Simulation summary

VHfNbC3 (space group P3m1), neutral point defect Va_Hf, 24-atom cell, μi = μi(pure element); PBEsol; formation energy: 6.95 eV